r2SCAN molecular dynamics gives the recoil ejection of O from the surface of initially bare Ge(100), with buckled dimers (p(2×2)), then modified (added O: 3.1 per nm²) (kick along the outward normal to the O atom, which has 2 O-Ge bonds to the surface and lies 0.13 Å below the highest atom, 1.28 nm² cell at 0 K, one trajectory after a recoil of 7.963 eV) an oxygen height increase Δh at 5.55 fs of 0.54 Å, an oxygen height increase Δh at 11.51 fs of 1.07 Å, an oxygen height increase Δh at 17.35 fs of 1.51 Å, an oxygen height increase Δh at 26.32 fs of 2.04 Å, an oxygen height increase Δh at 37.54 fs of 2.56 Å and an oxygen height increase Δh at 50.85 fs of 3.06 Å.
r2SCAN molecular dynamics predicts that the recoil ejection of O from the surface of chlorinated m-HfO2(-111) with 2.3 on-top Cl and 6.9 bridge-site Cl per nm² (kick 25° from the outward normal at a random open azimuth to the O atom with 3 O-Hf bonds to the surface, 2.20 Å below the highest atom, 1.31 nm² cell at 0 K, single trajectory after a 11.75 eV recoil) has an oxygen height increase Δh at 70.94 fs of 3.52 Å, an oxygen height increase Δh at 87.39 fs of 4.05 Å and an oxygen height increase Δh at 104.11 fs of 4.57 Å.